DFT results

Ta5Fe in Cmmm, spins alternating (110) planes
functional: PBEsol
magnetization M: 0.00 Bohr magnetons per atom

LaCuSb₂O₇Cl in P4/mmm, #123, at 6 GPa
functional: HSE06
magnetization M: 0.08 Bohr magnetons per atom